| Compound | Symmetry | Case | Theory | Remark | Result |
|---|---|---|---|---|---|
| Co4Ni | I4/m | (110) surface, 11.6 Å film | vdW-DF-C09 | - | magnetic moment per atom 1.45 μB/atom |
| ordered AlP0.125As0.75Sb0.125 | No. 25 | Sn_Sb center, substituted fraction x = 1/4 | DFT (r2SCAN) | - | calculated max. energy gap near E_F 0.933 eV; calculated HOMO-LUMO gap 0.000 eV |
| AlCuSTe | No. 9 | - | DFT (PBEsol) | - | calculated E_g 1.30 eV |
| FeNi12Pt3 | No. 139 | V_Pt^{0} center (site 1 of 2), 32-atom supercell | DFT (PBEsol) | - | density of states within about 0.4 eV of the Fermi energy 1.361 states/eV per atom; spin polarisation in the vicinity of the Fermi level -52.08 %; M_tot per cell 22.82 Bohr magnetons; largest single-site spin moment (m_max) 2.882 Bohr magnetons |
| Hf4TiN5 | I4/m | (001) surface, 6.7 Å film | DFT (PBEsol) | - | surface energy 1.60 J/m² |
| ordered Hf2Ge0.5Si0.5 | No. 124 | vanadium incorporated on the Hf sublattice, substituted fraction x = 1/16 | DFT (PBEsol) | - | density of states within about 0.4 eV of the Fermi energy 0.464 states/eV per atom |
| Au2Ta3 | No. 139 | V_Au^{0} center, supercell of 25 atoms, under tantalum-rich conditions | DFT (r2SCAN) | - | formation energy 1.40 eV |
| CdInPSe | R3m | - | DFT (PBEsol) | - | atomic volume 26.7 Å^3/atom |
| ordered AlP0.5As0.5 | No. 166 | - | DFT-LDA | - | density of states within about 0.2 eV of the Fermi energy 0.332 states/eV per atom |
| CoPt5 | - | (110) film, about 8 Å thick ({100} on the underlying cubic axes), with Fe for the outermost Co | DFT (r2SCAN) | - | WF 5.43 eV |
| ordered ScZr0.5Ti1.5MnP2 | No. 8 | - | DFT (PBEsol) | - | E_f -1.03 eV per atom |
| Bi2IrLiO6 | No. 146 | - | DFT (PBEsol) | - | density of states within about 0.4 eV of the Fermi energy 0.467 states/eV per atom |
| Pt2Ge | P31m | Ga substituting for Pt (11-fold site), 1 in 18 | DFT (PBEsol) | - | density of states within about 0.4 eV of the Fermi energy 0.199 states/eV per atom |
| TaNbCoSi2 | Imm2 | - | DFT (PBEsol) | doubtful: it relaxed to a cell whose proportions differ from the given one's by over 8% | atomic volume 13.8 Å^3/atom |
| Nb5TiC6 | C2/m | - | hybrid DFT (HSE06) | - | density of states within about 0.4 eV of the Fermi energy 0.266 states/eV per atom |
| (11-20)-oriented MoRu7 surface | No. 187 | 6.8 Å thick film | r2SCAN+SOC | - | density of states within about 0.2 eV of the Fermi energy 1.278 states/eV per atom |